Relaxed structures from a DFT study of the reaction H* + H* → H2(g) (recombinative desorption) at two bonded surface atoms (In-H and N-H) on otherwise clean InN(10-10)

They can include metastable forms and reference structures, such as a clean host or a free molecule. Learned potentials proposed many of the starting structures, and made any amorphous part.

A slab (H18In48N48), relaxed in r2SCAN+rVV10 with the first 48 atoms held:
114
Lattice="14.1508 0 0 0 11.4112 0 0 0 25" pbc="T T F"
H 0 5.147 6
H 3.538 5.147 6
H 7.075 5.147 6
H 10.613 5.147 6
H 0 10.852 6
H 3.538 10.852 6
H 7.075 10.852 6
H 10.613 10.852 6
H 0 2.487 6.701
H 3.538 2.487 6.701
H 7.075 2.487 6.701
H 10.613 2.487 6.701
H 0 8.193 6.701
H 3.538 8.193 6.701
H 7.075 8.193 6.701
H 10.613 8.193 6.701
In 0 0 7.658
In 3.538 0 7.658
In 7.075 0 7.658
In 10.613 0 7.658
N 0 2.165 7.658
N 3.538 2.165 7.658
N 7.075 2.165 7.658
N 10.613 2.165 7.658
In 0 5.706 7.658
In 3.538 5.706 7.658
In 7.075 5.706 7.658
In 10.613 5.706 7.658
N 0 7.87 7.658
N 3.538 7.87 7.658
N 7.075 7.87 7.658
N 10.613 7.87 7.658
In 1.769 2.853 8.68
In 5.307 2.853 8.68
In 8.844 2.853 8.68
In 12.382 2.853 8.68
N 1.769 5.018 8.68
N 5.307 5.018 8.68
N 8.844 5.018 8.68
N 12.382 5.018 8.68
In 1.769 8.558 8.68
In 5.307 8.558 8.68
In 8.844 8.558 8.68
In 12.382 8.558 8.68
N 1.769 10.723 8.68
N 5.307 10.723 8.68
N 8.844 10.723 8.68
N 12.382 10.723 8.68
N 1.784 2.142 10.71
N 5.306 2.125 10.693
N 8.829 2.142 10.709
N 12.382 2.133 10.707
In 1.767 5.649 10.735
In 8.846 5.649 10.735
In 5.306 5.667 10.721
In 12.382 5.652 10.742
N 1.769 7.83 10.701
N 5.307 7.842 10.704
N 8.844 7.829 10.702
N 12.382 7.833 10.704
In 1.768 11.373 10.735
In 5.307 11.361 10.736
In 8.845 11.372 10.734
In 12.382 11.363 10.737
In 0.007 2.844 11.698
In 3.569 2.831 11.734
In 7.044 2.832 11.733
In 10.606 2.844 11.698
In 0 8.551 11.695
In 3.533 8.56 11.689
In 7.081 8.56 11.69
In 10.612 8.55 11.696
N 0.004 4.998 11.774
N 3.551 4.992 11.754
N 7.061 4.994 11.754
N 10.61 4.999 11.775
N 0.001 10.704 11.765
N 3.534 10.709 11.765
N 7.08 10.71 11.765
N 10.612 10.705 11.763
N 0.003 2.119 13.785
N 10.61 2.118 13.784
N 3.584 2.155 13.796
N 7.031 2.157 13.795
In 3.5 5.648 13.821
In 7.114 5.648 13.821
N 0.005 7.819 13.781
N 3.54 7.803 13.774
N 7.073 7.803 13.775
N 10.607 7.82 13.782
In 7.083 -0.001 13.876
In 0.004 5.663 13.895
In 10.609 5.664 13.894
In 3.533 11.409 13.875
In 10.615 11.373 13.88
In 14.148 11.375 13.881
In 1.79 2.98 14.544
In 8.825 2.982 14.544
In 12.381 3.002 14.543
In 1.776 8.717 14.531
In 5.306 8.732 14.494
In 8.836 8.716 14.534
In 12.382 8.704 14.539
N 5.307 4.95 14.749
N 1.778 5.008 14.835
N 8.835 5.01 14.836
N 12.381 5.022 14.833
N 1.772 10.733 14.817
N 5.308 10.736 14.785
N 8.841 10.733 14.819
N 12.382 10.724 14.825
In 5.307 2.766 14.979
H 5.307 5.292 15.712
H 5.306 2.354 16.656
